DFT results

When In27AsP26 (F-43m) is calculated with r2SCAN+rVV10, the net magnetization is 0.0 μB per atom.

When BaAs2P (C2) is calculated with r2SCAN+rVV10, the net magnetization is 0.0 μB per atom.

When Zr2Ni3Si (P63/mmc) is calculated with PBEsol, the net magnetization is 0.0 μB per atom.

When Ag8Ge4OSe4S7 (P1) is calculated with r2SCANh, the net magnetization is 0.0 μB per atom.

When MnP-type zirconium monotelluride is calculated with r2SCAN, the net magnetization is 0.0 μB per atom.

When Sc2Hf3Ge4 (Pnma) is calculated with r2SCAN+rVV10 (remark: the magnetic order is undecided), the net magnetization is 0.1 μB per atom.

We ran r2SCAN on VAu5 (C2/m) and found that its net magnetization is 0.0 μB per atom.

When BaTi2O5 (barium dititanate) (Pnma) is calculated with r2SCAN+U, the net magnetization is 0.0 μB per atom.

We ran r2SCAN+U+rVV10 on CaLaFeWO6 (P1) and found that its net magnetization is 0.0 μB per atom.

When Y4Sb3Se (Cmmm) is calculated with r2SCAN, the net magnetization is 0.0 μB per atom.

We ran r2SCAN+rVV10 on C15 CaPt2 (Fd-3m) and found that its net magnetization is 0.0 μB per atom.

We ran r2SCAN on Ba15SrTi24O64 (Cm) and found that its net magnetization is 0.0 μB per atom.